DFT results

1. Al₄PAs₃ (space group P3m1, no. 156): WC hole mass (harmonic mean over directions) 0.311 m_e
2. Rb₄CsBr₅ (space group Immm, no. 71): DFT (PBEsol) (remark: doubtful) hole mass (harmonic mean over directions) 1.354 m_e
3. ZnSiO3 (space group Amm2): DFT (PBEsol) (remark: doubtful) hole mass (harmonic mean over directions) 1.817 m_e
4. Ba₈As₄SeS (space group F4̄3m, no. 216): HSE06 hybrid DFT (remark: doubtful) hole mass (harmonic mean over directions) 1.616 m_e
5. GaInS₃ (space group Cmc2₁, no. 36), nanosheet, 2 layers: HLE17 hole mass (harmonic mean over directions) 2.039 m_e
6. SnRb₂BrCl₅ (space group I4mm, no. 107): HSE06 hybrid DFT (remark: doubtful) hole mass (harmonic mean over directions) 1.453 m_e
7. Ga₂RaBr₆ (space group R3, no. 146): rVV10 hole mass (harmonic mean over directions) 2.528 m_e, shear modulus (Hill average) 3.17 GPa, Young's modulus (Hill average) 8.68 GPa, elastic constant C11 16.02 GPa, elastic constant C12 9.12 GPa
8. Hf3TiS4Se4 (space group Cm), sheet, 1 layer: rVV10 hole mass (harmonic mean over directions) 0.181 m_e
9. hafnium trisulphide (HfS₃) (space group P2₁/m, no. 11): rev-vdW-DF2 hole mass (harmonic mean over directions) 0.663 m_e, shear modulus (Hill average) 27.13 GPa, Young's modulus (Hill average) 67.49 GPa, Poisson's ratio (Hill average) 0.244
10. aluminium thiophosphate (AlPS₄) (space group C2/m, no. 12), nanosheet, 2 layers: BLYP+D3 hole mass (harmonic mean over directions) 1.064 m_e
11. SnZrSSe₃ (space group Pm, no. 6), nanosheet, 1 layer: DFT-LDA hole mass (harmonic mean over directions) 0.250 m_e
12. AuK₅O₂Te (space group P4/mmm, no. 123): PBEsol+D3(BJ) hole mass (harmonic mean over directions) 1.696 m_e
13. Ti₂GeO₆ (space group C2/c, no. 15): SG4 (remark: doubtful) hole mass (harmonic mean over directions) 6.960 m_e
14. AgLi₃Sc₄Se₈ (space group I4̄, no. 82): DFT (PBEsol) hole mass (harmonic mean over directions) 1.298 m_e, energy of mixing from ScAgSe2 and ScLiSe2 in the P-421m structure 1.571 meV/atom
15. AlIn₄P₃SbAs (space group Cm, no. 8): r2SCAN meta-GGA hole mass (harmonic mean over directions) 0.328 m_e, energy of mixing from In4AlP3As2 and In4AlP3Sb2 in the Imm2 structure 3.265 meV/atom
16. Zn₃CdSTe₃ (space group Amm2, no. 38): DFT-LDA hole mass (harmonic mean over directions) 0.201 m_e
17. ZrHfS₂Se₂ (space group Cm, no. 8), nanosheet, 3 layers: r²SCAN+D3(BJ) hole mass (harmonic mean over directions) 0.237 m_e
18. S (space group C2221): HSE06+D3(BJ) hole mass (harmonic mean over directions) 1.089 m_e
19. Pb4SnS3Se2 (space group Imm2): HISS+SOC (remark: doubtful: the gap is so narrow that the bands may be inverted) hole mass (harmonic mean over directions) 0.063 m_e
20. Lu3InS2O4 (space group P1): r2SCAN meta-GGA (remark: doubtful) hole mass (harmonic mean over directions) 2.620 m_e
21. Cu₂TeBr₆ (space group R3̄, no. 148), nanosheet, 2 layers: DFT-LDA hole mass (harmonic mean over directions) 1.060 m_e
22. AgCs₂As (space group Cmcm, no. 63): vdW-DF2 hole mass (harmonic mean over directions) 1.339 m_e
23. GeSSe (space group Pccm, no. 49): r²SCAN+D3(BJ) hole mass (harmonic mean over directions) 2.314 m_e
24. BiLaCs₂Se₄ (space group P2/m, no. 10): DFT (PBEsol) hole mass (harmonic mean over directions) 0.507 m_e, shear modulus (Hill average) 18.60 GPa, Young's modulus (Hill average) 47.36 GPa, Poisson's ratio (Hill average) 0.273, longitudinal speed of sound in a polycrystal 3.243 km/s, transverse speed of sound in a polycrystal 1.811 km/s